According to ωB97X-D3(BJ), the initial complex formed between AlH(CH<sub>3</sub>)<sub>2</sub> and CH<sub>3</sub>OH in the gas phase before protolytic cleavage to Al(CH<sub>3</sub>O)(CH<sub>3</sub>)<sub>2</sub> and H<sub>2</sub> (singlet) has a r(Al–H) of the scissile bond of 1.61 Å, a MBO(Al–H) for the bond broken during the reaction of 0.94, a r(H–O) of the scissile bond of 0.97 Å, a MBO(H–O) for the bond broken during the reaction of 0.94, a r_Al–O (bond formed during the reaction) of 2.01 Å and a MBO(Al–O) for the bond formed during the reaction of 0.41.
At the DFT (PBEsol) level, Ag (Fm-3m) (in shear on (001) along [100], other stresses relaxed) shows a shear stress (true) at 14% applied shear strain of 2.95 GPa.
According to rev-vdW-DF2//r2SCAN+rVV10, the reaction Al* + F* + H(Me2amd)(g) → Al(Me2amd)* + HF(g) (Me2amd = N,N'-dimethylacetamidinate) at a top Al atom (originally bonded to 5 F) on (11-20) facet of α-AlF<sub>3</sub> (1.39 nm² cell) (remark: not checked against measurements) has an energy change on ligand uptake of -0.78 eV.
At the ωB97M-V//ωB97X-D3(BJ) level, the gas-phase dissociation TiCl(NMe2)2 → Ti(NMe2)2 + Cl (remark: not checked against measurements) shows a bond dissociation energy D_0 of 5.15 eV.
According to DFT (PBEsol), polar orthorhombic (Pca21) Hf0.5Zr0.5O2 with Mg on 3.12% of the cation sites and compensating vacancies on 1.56% of the O sites ((001) film at -2% biaxial strain, one quasi-random Zr16Hf15MgO63 cell) (remark: not checked against measurements) has a one third of the trace of the static dielectric tensor at fixed strain of 22.8, a static dielectric constant perpendicular to the film plane at constant strain of 24.9, a direction-averaged optical permittivity of 5.26, an ε<sub>a</sub> at fixed strain (static, long axis) of 19.7, a static dielectric constant along b at fixed strain of 23.7 and an ε<sub>c</sub> at fixed strain (static, polar axis) of 24.9.
At the ωB97X-D3(BJ) level, the transition state of the gas-phase silylation HfF4 + SiH2Cl2 → Hf(SiHCl2)F3 + HF (singlet path) shows an abs(ν<sub>imag</sub>) of 225 cm-1, a Hf–Cl bond length (additional bond between the reactants) of 2.70 Å, a Hf-Cl MBO (additional reactant–reactant bond) of 0.35 and a total Hirshfeld charge of the reactant 1 fragment of -0.14 e.
At the PBE0-D3(BJ)//ωB97X-D3(BJ) level, the gas-phase dissociative ionization e⁻ + GaMe(NHMe) → Ga(NHMe) + CH3⁺ + 2 e⁻ (remark: not checked against measurements) shows a 0 K thermochemical threshold energy of 11.17 eV.
At the LAK + Boltzmann transport with a constant mean free path level, orthorhombic LaPtGa (Pnma, no. 62) (r2SCAN structure, axes b < a < c) (remark: not checked against measurements) shows a transverse ordinary magnetoresistance Δρ/ρ<sub>0</sub> (three-axis mean, B × mean free path = 100 T·nm) of 3.1 %, a transverse ordinary magnetoresistance Δρ/ρ<sub>0</sub> (three-axis mean, B × mean free path = 1000 T·nm) of 74 %, an ordinary (orbital) longitudinal magnetoresistance averaged over three axes at a field–mean-free-path product of 100 T nm of 1.9 % and an ordinary (orbital) longitudinal magnetoresistance averaged over three axes at a field–mean-free-path product of 1000 T nm of 33 %.
According to r2SCAN+rVV10, an inhibitor layer of butyl(dimethylamino)dimethylsilane (bound by SiMe2(nBu)(NMe2) + H* → SiC6H15* + C2H7N) on amorphous Al2O3 with 7.2 OH per nm² (1.11 nm² cell, 0.9 molecules per nm²) (remark: one patch of a glass that a learned potential made; the slab has a lower form) has an A<sub>vdW</sub>/A<sub>surface</sub>, with A<sub>vdW</sub> the area covered by the molecules' van der Waals spheres of 0.42, a widest opening diameter of 6.3 Å and a mean thickness of the molecular layer, from the surface to each molecule's top atom of 3.9 Å.
At the RPBE-D3//r2SCAN+rVV10 level, ZnMe2 adsorbed on α-cristobalite SiO2(101) with 4.9 single silanols per nm² (coverage 0.61 per nm², intact) (remark: the same calculation in r2SCAN+rVV10 missed its lab check) shows an adsorption energy, defined as E(adsorbate/surface) − E(surface) − E(free adsorbate) of -0.43 eV.
According to rev-vdW-DF2, the reaction Ru(CH3)Cp(CO)2* + O* → Ru(CH3)(CO)2* + cyclo[CH(O)CHCHCHCH]* on Ru(0001) (remark: this method puts whole depositions too far uphill) has a reaction energy with each species adsorbed separately of 0.50 eV.
At the CCSD(T)//ωB97X-D3(BJ) level, the electron-induced dipolar dissociation of gaseous Zn(SiH<sub>3</sub>)<sub>2</sub> into Zn(SiH<sub>3</sub>)⁺ and SiH<sub>3</sub>⁻ (remark: not checked against measurements) shows a 0 K thermochemical threshold energy of 8.35 eV.
At the DFT (PBEsol) level, a supported Pt_2 cluster on a single layer of WSe<sub>2</sub> (lowest form found, unreacted with the surface) (remark: the same calculation in r2SCAN+rVV10 missed its lab check; the program warned about an electronic state; the flat form isn't level) shows an average energy per atom needed to remove all atoms of the cluster from the surface to vacuum as free atoms of 3.31 eV.
At the r2SCAN+rVV10 level, one Zr atom on free-standing monolayer h-BN with a six-atom hole (one ring) (where it lands) shows an electrons lost by Zr according to Bader charge analysis of 1.64 e, a Hirshfeld-partitioned spin magnetization on Zr of 1.38 μ_B, a total magnetic moment of 2 μ_B and a closest Zr–N distance of 2.41 Å.
According to optB88-vdW//rev-vdW-DF2, the reaction (CH3)2NNH2* → CH3N(CH3)NH* + H* on Hf/N-terminated HfN(100) (remark: not checked against measurements; the program warned about an electronic state) has a reaction energy with each species adsorbed separately of -1.01 eV.
According to r2SCAN+rVV10 + harmonic transition-state theory on rescaled r2SCAN geometries and vibrations, S<sub>i</sub> migration in cubic IrAl (Pm-3m, no. 221) (remark: not checked against measurements; the real crystal is probably full of vacancies, unlike this ideal one; the small cell strains the interstitial, raising its energy; the small cell strains the saddle, raising its energy; most of the impurity would be trapped at vacancies, so a measured diffusivity would be lower) has a log10 of the diffusion coefficient in m²/s at 100 °C of -17.7, a log10 of the diffusion coefficient in m²/s at 400 °C of -13.0, a log10 of the diffusion coefficient in m²/s at 800 °C of -10.8, an Arrhenius activation energy E<sub>a</sub> of diffusion at 400 °C of 0.78 eV and a log10 of the diffusion pre-exponential factor D<sub>0</sub> (m²/s) at 400 °C of -7.2.
According to B2GP-PLYP-D3(BJ)//ωB97X-D3(BJ), the reaction MoCl<sub>3</sub>(NH<sub>2</sub>)(g) → MoCl<sub>3</sub>(g) + NH<sub>2</sub>(g) (remark: not checked against measurements) has a bond dissociation energy D_0 of 3.15 eV.
According to rev-vdW-DF2, acetylacetonate dissociation into CH<sub>3</sub>CCHC(CH<sub>3</sub>)O and O on the Al/Sc-terminated (111) surface of Al<sub>3</sub>Sc (acac: acetylacetonate) (remark: not checked against measurements) has a reaction energy with each species adsorbed separately of -1.69 eV.
At the optB88-vdW//rev-vdW-DF2 level, Mo(N(CH3)2)4 adsorbed on Mo(110) precovered with 3.4 C2H5 per nm² (1.75 nm² cell) (remark: the same calculation in rev-vdW-DF2 missed its lab check on clean surfaces; an adsorbed state may be short-lived) shows a shift in adsorption energy vs. the clean surface (positive if weaker) of 1.35 eV.
At the r2SCAN meta-GGA level, an extra Cd atom in hydrogenated amorphous silicon carbonitride (SiCN:H) with 39% H (charge 0, mean over cells) (remark: the glass is a bond-switching model) shows an atoms-in-molecules charge of Cd at the migration TS of 0.14 e, a M<sub>tot</sub> at the migration TS of 0 μ_B, a minimum Cd–neighbour separation at the saddle point of the migration path of 2.52 Å and a strain energy of the glass at the transition state of migration of 0.48 eV.
At the r2SCAN+rVV10 level, the ligand transfer Cl* + H(Me2amd) → Me2amd* + HCl (Me2amd = N,N'-dimethylacetamidinate), which hands Me2amd to a top Cu atom (originally bonded to 4 Cl) on (001) surface of CuCl<sub>2</sub> (1.67 nm² cell) (remark: a lower magnetic state may exist; its electronic state is in doubt; the saddle may be that of another motion) shows a zero-point energy correction to the activation barrier, relative to the adsorbed state of -0.14 eV and a zero-point vibrational energy correction to the TS energy, with separated reactants as the zero of energy of -0.16 eV.
At the HSE06 hybrid DFT level, free-standing 2H-WS<sub>2</sub> ML with Hf at one W site and an H atom adsorbed beside it (remark: the same atoms are lower as another defect; a lower bound, as the guest's own compounds aren't counted; not checked against measurements) shows a neutral defect formation energy under W-rich conditions, with Hf referenced to hcp Hf and H to H<sub>2</sub> gas of -0.03 eV and a neutral defect formation energy under S-rich conditions, with Hf referenced to hcp Hf and H to H<sub>2</sub> gas of -2.78 eV.
According to PBE0-D3(BJ), the gas-phase reaction GaMe2(OMe) → GaHMe2 + HCHO (remark: not checked against measurements) has a 298 K reaction enthalpy of 162.6 kJ/mol and a reaction entropy at 298 K and 1 bar of 149 J/(mol K).
According to ωB97M-V//ωB97X-D3(BJ), the ionizing electron collision that splits a free YH molecule to give H + Y⁺ + 2e (remark: not checked against measurements; a ground state's spin is unsure; spin-contaminated) has a 0 K thermochemical threshold energy of 8.97 eV.
At the DFT (PBEsol) level, polar orthorhombic (Pca21) Hf<sub>0.5</sub>Zr<sub>0.5</sub>O<sub>2</sub> with N on 6.25% of the anion sites and compensating vacancies on 3.12% of the O sites (stress-free, one quasi-random Hf16Zr16O58N4 cell, single domain, axis 1 the long one and 3 along the polarization as counted from fluorite) (remark: not checked against measurements) shows a piezoelectric coefficient d<sub>31</sub> of 0.6 pm/V, a piezoelectric coefficient d<sub>32</sub> of -2.6 pm/V, a piezoelectric coefficient d<sub>15</sub> of -0.4 pm/V and a piezoelectric coefficient d<sub>24</sub> of 13.9 pm/V.
At the r2SCAN+rVV10//rev-vdW-DF2 level, the splitting of adsorbed SiCl<sub>3</sub>N(C(CH<sub>3</sub>)(NCH<sub>3</sub>))(CH<sub>3</sub>) into surface-bound SiCl<sub>3</sub> and N,N'-dimethylacetamidinate fragments on the NiSi<sub>2</sub>(111) face terminated by silicon (Me-amd: N,N'-dimethylacetamidinate) (remark: the same calculation in rev-vdW-DF2 missed its lab check; a lower, chelated state may have been missed; only an estimate, as no saddle converged) shows a forward barrier E<sub>a</sub>,fwd, referenced to the adsorbed reactant of 1.16 eV.
According to HSE06 hybrid DFT, a vacancy–vacancy defect pair (Vac<sub>O</sub>–Vac<sub>O</sub>) in polar orthorhombic HfO<sub>2</sub> (Pca2<sub>1</sub>, no. 29) (in its lowest form at each charge) (remark: the supercell may bias an open shell's anisotropy; not checked against measurements) has a change in defect formation energy at -1.5% volumetric strain under hydrostatic deformation, charge state +1, Fermi level at the VBM of -64 meV, a change in defect formation energy at +1.5% volumetric strain under hydrostatic deformation, charge state +1, Fermi level at the VBM of 45 meV, a strain-induced shift in formation energy under -2% in-plane biaxial strain on (001), q = +1, E<sub>F</sub> = E<sub>VBM</sub> of -104 meV, a strain-induced shift in formation energy under +2% in-plane biaxial strain on (001), q = +1, E<sub>F</sub> = E<sub>VBM</sub> of 10 meV, a change in defect formation energy at -1% strain under uniaxial stress along [100], charge state +1, Fermi level at the VBM of -15 meV and a change in defect formation energy at +1% strain under uniaxial stress along [100], charge state +1, Fermi level at the VBM of 5 meV.
At the r2SCAN-D4//PBE0-D3(BJ) level, the gas-phase reaction Ta2Br10 → 2 TaBr5 (remark: not checked against measurements) shows an enthalpy of dissociation at 298 K of 41.8 kJ/mol.
At the HSE06 hybrid DFT level, an Y-on-Al substitution (Y<sub>Al</sub>) in monoclinic InAl<sub>7</sub>N<sub>8</sub> (Cm, no. 8) (an ordered alloy, on the 2a site with 4 N neighbours at a mean 1.91 Å) (remark: a further charge may be stable) shows a sole stable charge state of 0.00 e.
According to scalar-relativistic r2SCAN, a pair of neutral Se and In atoms in vacuum (lowest electronic state found, spin-unrestricted) has a net number of unpaired electrons at 0.3 Å of 1, a net number of unpaired electrons at 0.35 Å of 1, a net number of unpaired electrons at 0.45 Å of 3, a net number of unpaired electrons at 0.5 Å of 1, a net number of unpaired electrons at 0.6 Å of 3 and a net number of unpaired electrons at 0.7 Å of 1.
According to PBEsol (partly with r2SCAN force constants) + T-matrix and Boltzmann transport, a C-on-Ga substitution (C<sub>Ga</sub>) in alpha-Ga<sub>2</sub>O<sub>3</sub> (R-3c, no. 167) (charge +1, C relaxed off the site, no free-carrier scattering, 1e20 defects/cm³, averaged over directions) (remark: the same calculation in r2SCAN missed its lab check on dopants that give free carriers; the defect's scattering is probably a little low) has a phonon thermal conductivity degradation (T = 300 K) of 20 % and a defect contribution to the thermal resistivity at 300 K of 16 m K/kW.
According to r2SCAN meta-GGA, the bcc Mo(110) / W-terminated W5Si3-type W5Si3(110) junction (listed from the bottom up, matched at 18:4 surface cells, strained by up to 2.3%, each crystal's close-packed rows turned from the last one's by 7°) (remark: an idealized interface) has a net Bader charge of the lower Mo normalized to interface area of 1.1 e/nm² and a net areal Bader charge of the upper W<sub>5</sub>Si<sub>3</sub> layer of -1.1 e/nm².